## Sm2PdGa12 (P4/nbm, no. 125)
DFT (r2SCAN) results
elastic constant (C11): 121 GPa
elastic constant (C12): 50.4 GPa
elastic constant (C13): 59.3 GPa
elastic constant (C33): 166 GPa
elastic constant (C44): 54.0 GPa
elastic constant (C66): 41.7 GPa

## YSi2 (P6/mmm)
DFT (r2SCAN) results
interband ε2 (3 eV): 9.1
interband ε2 (5 eV): 10

## ScZnAl (P63/mmc)
DFT (r2SCAN) results
volume: 17.7 Å³/atom

## Dy3Ni6Ga2 (Im-3m, no. 229)
DFT (r2SCAN) results
absorption of a small sphere in water (400 to 700 nm): 18 μm²/μm³
absorption of a small sphere in water (700 to 1350 nm): 4.1 μm²/μm³